Within DFT (PBEsol), NaInS2 [P-3m1] is found to have a C13 of 20.63 GPa, a C33 of 89.83 GPa, a C44 of 19.62 GPa, a polycrystalline Poisson's ratio ν (Hill average) of 0.274, an isotropic aggregate VP of 4.660 km s⁻¹ and a transverse acoustic velocity vT in polycrystalline form of 2.601 km s⁻¹.

K4AgCl5 [R-3m] was studied in DFT (PBEsol), where its C13 equals 18.37 GPa, its C33 equals 33.06 GPa, its C44 equals 13.79 GPa, its polycrystalline Poisson's ratio ν (Hill average) equals 0.379, its isotropic aggregate VP equals 3.475 km s⁻¹ and its transverse acoustic velocity vT in polycrystalline form equals 1.533 km s⁻¹.

Ta2CrMn3 [R-3m, #166] was studied in DFT (PBEsol), where its C13 equals 182.6 GPa, its C33 equals 389.7 GPa, its C44 equals 80.88 GPa, its maximum site-projected spin moment equals 0.872 Bohr magnetons, its polycrystalline Poisson's ratio ν (Hill average) equals 0.337 and its isotropic aggregate VP equals 5.474 km s⁻¹.

Within rVV10, Cd3Ga3Te2SeI3 [P31m, #157] is found to have a C13 of 12.78 GPa, a C33 of 31.44 GPa, a C44 of 8.25 GPa and a polycrystalline Poisson's ratio ν (Hill average) of 0.287.

CsRb3Te2 [P-4m2] was studied in WC, where its C13 equals 8.10 GPa, its C33 equals 20.02 GPa, its C44 equals 4.66 GPa, its polycrystalline Poisson's ratio ν (Hill average) equals 0.313, its isotropic aggregate VP equals 2.353 km s⁻¹ and its transverse acoustic velocity vT in polycrystalline form equals 1.229 km s⁻¹.

Within DFT (PBEsol), MgGa2SnAs4 [I-42m, #121] is found to have a C13 of 45.82 GPa, a C33 of 89.98 GPa, a C44 of 37.41 GPa, a polycrystalline Poisson's ratio ν (Hill average) of 0.288, an isotropic aggregate VP of 4.500 km s⁻¹ and a transverse acoustic velocity vT in polycrystalline form of 2.455 km s⁻¹.

TaCo3Zn2 [P4/mmm, #123] was studied in DFT (PBEsol), where its C13 equals 142.4 GPa, its C33 equals 298.1 GPa, its C44 equals 96.23 GPa, its maximum site-projected spin moment equals 0.150 Bohr magnetons, its polycrystalline Poisson's ratio ν (Hill average) equals 0.327 and its isotropic aggregate VP equals 5.257 km s⁻¹.

Within DFT (PBEsol), ScZrAl [I4mm, #107] is found to have a C13 of 81.62 GPa, a C33 of 107.0 GPa, a C44 of 93.50 GPa, a polycrystalline Poisson's ratio ν (Hill average) of 0.278, an isotropic aggregate VP of 5.822 km s⁻¹ and a transverse acoustic velocity vT in polycrystalline form of 3.229 km s⁻¹.

Within HSE03, HgTlAs3O6 [R3, #146] is found to have a C13 of 15.75 GPa, a C33 of 74.67 GPa, a C44 of 9.51 GPa, a polycrystalline Poisson's ratio ν (Hill average) of 0.329, an isotropic aggregate VP of 2.820 km s⁻¹ and a transverse acoustic velocity vT in polycrystalline form of 1.424 km s⁻¹.

Within DFT (PBEsol), Ba3Bi2O8 [R-3m, #166] is found to have a C13 of 59.07 GPa, a C33 of 174.2 GPa, a C44 of 3.85 GPa and a polycrystalline Poisson's ratio ν (Hill average) of 0.408.

Within DFT (PBEsol), Hf2Pt2GaSb [I-42d, #122] is found to have a C13 of 119.7 GPa, a C33 of 219.5 GPa, a C44 of 77.08 GPa, a polycrystalline Poisson's ratio ν (Hill average) of 0.315, an isotropic aggregate VP of 4.311 km s⁻¹ and a transverse acoustic velocity vT in polycrystalline form of 2.241 km s⁻¹.

ordered Ba0.8Ca0.2S [R-3m, #166] was studied in DFT (PBEsol), where its C13 equals 35.73 GPa, its C33 equals 77.50 GPa, its C44 equals 36.78 GPa, its polycrystalline Poisson's ratio ν (Hill average) equals 0.265, its isotropic aggregate VP equals 4.498 km s⁻¹ and its transverse acoustic velocity vT in polycrystalline form equals 2.543 km s⁻¹.